DFT results

RPBE//r2SCAN+rVV10 gives the reaction (O)2GaMe* + H2O → (O)2Ga(OH)* + CH4 (co-reactant's ligand exchange; following O-H* + GaMe3 → O-GaMe2* + CH4 and then O-H* + O-GaMe2* → (O)2GaMe* + CH4; the grafted Ga is bonded to two O of the surface) on amorphous SiO₂ with 4.1 × 10¹⁴ OH groups/cm² (slab area 1.45 nm² per cell) (remark: r2SCAN+rVV10 missed its lab check on barriers; one patch of a glass that a learned potential made) a transition-state energy above the adsorbed reactants of 1.70 eV, a barrier height measured from the separated reactants of 0.98 eV and an Ea,rev (from adsorbed products) of 1.31 eV.